Simulation summary

* monoclinic S1 Se1 Zr2 (No. 7): HSE06 (remark: doubtful) refractive index n (λ = 193 nm) 2.471, Im(ñ) at 193 nm 1.790
* ZrInTe (I4/mmm): GGA-PBEsol (remark: without LO-TO splitting) highest optical phonon frequency at Γ 206 1/cm
* tetragonal Mn1 Ni1 Zn6 (No. 123), substitutional cobalt on the nickel site, 1 out of 4: r²SCAN (remark: doubtful) net spin magnetic moment per cell 14.82 μ_B
* Ca3SnSe4 (Cmmm), neutral Ca interstitial, 32-atom cell, from the pure elements: GGA-PBEsol E_form 1.2 eV
* Ba3Mg2Al7 (C2/m), neutral Mg vacancy, 36-atom cell: r²SCAN average outward relaxation of the first-neighbor shell around the defect -0.065 Å, maximum host-atom displacement 0.154 Å
* orthorhombic Au5 Sn1 Y6 (No. 65), neutral yttrium self-interstitial, 36 atoms per supercell: optPBE-vdW density of states N(E) averaged over approximately EF ± 0.4 eV 0.735 states/eV per atom
* Ta2WMo6, (100) film, about 12 Å thick (on the ordered crystal's own axes), with Co for the outermost Mo: HSE06 E_vac − EF 4.4 eV
* monoclinic Cu1 Hg2 In1 Se4 (No. 8), neutral copper vacancy defect, vs. pure elements, 32 atoms/cell: PET-OMat-S (machine-learned potential) E_form 0.5 eV
* tetragonal Au2 Mg1 Y1(110) surface (No. 123), 7.2 Å thick: WC E_vac − EF 3.5 eV
* rhombohedral Cl1 H1 Li2 (No. 166): PET-OMat-S+D3(BJ) (machine-learned potential) G_VRH 23.93 GPa, VRH-averaged elastic modulus E 58.66 GPa, elastic stiffness coefficient c11 78.20 GPa, elastic stiffness coefficient c12 28.55 GPa, elastic stiffness coefficient c13 10.44 GPa, elastic stiffness coefficient c33 69.04 GPa
* monoclinic In3 Sc2 Te6 Y1 (No. 12): r²SCAN lattice parameter along the a axis 7.467 Å, cell parameter along the b axis 12.87 Å, c lattice constant 8.324 Å
* hexagonal Ba1 Ge2 Ni3 (No. 194), substitutional indium on the germanium site, 1 out of 12: HSE06 density of states N(E) averaged over approximately EF ± 0.4 eV 0.452 states/eV per atom
* Bi1 Cu1 Se1 Te1, neutral selenium-on-tellurium antisite defect in a sheet, 32 atoms per supercell: r²SCAN separation of the outermost nuclei along the surface normal 10.86 Å, average outward relaxation of the first-neighbor shell around the defect -0.175 Å, maximum host-atom displacement 0.183 Å
* triclinic LiCN4H2O (No. 2), sheet, 1-layer slab: r2SCAN+D3(BJ) cleavage energy Ecl 0.7 J/m²
* orthorhombic Cl1 I3 Na2 Sn1 (No. 38): r²SCAN formation energy per atom -1.3 eV atom⁻¹
* orthorhombic Au1 In3 Ni6 Sn2 (No. 25), substitutional gallium on the tin site (site 1 of 2), 1 out of 4: optB88-vdW density of states N(E) averaged over approximately EF ± 0.4 eV 0.629 states/eV per atom
* cubic Ga1 Mg1 Pd2(110) surface (No. 225), 6.5 Å thick: GGA-PBEsol (remark: doubtful) E_vac − EF 4.4 eV
* rhombohedral Mo6 Ni7(10-11) surface (No. 166), 4.0 Å thick: r²SCAN average nearest-neighbor distance 2.361 Å, slab thickness between the outermost nuclei 3.182 Å, shortest interatomic distance 2.239 Å
* orthorhombic Al3 Cu1 Ti2 W10 (No. 42): PBEsol+DMFT largest long-lived d-shell local moment in the paramagnetic state 0.115 μ_B, largest equal-time local magnetic moment of any d shell 1.597 μ_B, quasi-particle mass in units of the bare band mass 1.030
* monoclinic Al1 In2 N6 Sc3 (No. 10), substitutional silicon on the indium site, 1 out of 4: r²SCAN lattice parameter along the a axis 5.468 Å, cell parameter along the b axis 3.169 Å, c lattice constant 7.717 Å, ⟨d⟩ from the doped site to its 6 NNs 2.088 Å, relative change in mean atomic volume -1.447 %
* rhombohedral Co1 Nb3 Rh1 V3 (No. 146): HSE06 calculated energy gap 0.0 eV
* Fe1 Pt1 Sc2, (110) film, thickness ~11 Å, Ru replacing the outermost Fe atoms: GGA-PBEsol E_vac − EF 4.1 eV
* orthorhombic Ba1 Ga2 Ni2 (No. 63), neutral interstitial boron atom, 30 atoms per supercell: BEEF-vdW density of states N(E) averaged over approximately EF ± 0.4 eV 0.604 states/eV per atom
* monoclinic Cl4 W1 (No. 12), neutral chlorine vacancy defect (site 2 of 3), 40-atom cell, Cl-rich growth conditions: GGA-PBEsol (remark: doubtful: it includes the strain energy of another functional's geometry) E_form 3.1 eV
* orthorhombic Al3 Co1 Ni1(010) surface (No. 44), 7.3 Å thick: GGA-PBEsol E_vac − EF 4.5 eV
* tetragonal Hf1 P3 Y2 (No. 139): SevenNet-l3i5 (machine-learned potential) (remark: without LO-TO splitting) highest optical phonon frequency at Γ 312 1/cm
* monoclinic In3 N8 Sc4 Y1 (No. 12), substitutional oxygen on the nitrogen site (next to 2 In, 2 Sc and 2 Y), 1 out of 16: GGA-PBEsol calculated largest eigenvalue gap in the neighborhood of the Fermi level 1.050 eV, calculated energy gap between occupied and unoccupied states 0.000 eV
* cubic Ag1 W3 (No. 221), substitutional niobium on the tungsten site, 1 out of 24: r²SCAN lattice parameter along the a axis 3.995 Å, ⟨d⟩ from the doped site to its 12 NNs 2.852 Å, relative change in mean atomic volume 0.455 %
* PtAu3In2 (C2/m), (100) surface, 19.0 Å film: LDA (remark: doubtful: it includes the strain energy of another functional's geometry) surface energy 1.4 J/m²
* orthorhombic Be1 Cd4 Te5(100) surface (No. 44), 4.4 Å thick: HSE06 calculated minimum direct band gap 2.945 eV
* tetragonal Mn3 Nb2 Ta1 (No. 123), neutral niobium-on-tantalum antisite defect, vs. pure elements, 24 atoms/cell: HSE06 (remark: doubtful: it includes the strain energy of another functional's geometry) E_form 0.3 eV
* tetragonal Ag1 Au2 Mn1(100) surface (No. 119), 8.0 Å thick: TASK largest on-site spin moment 4.533 μ_B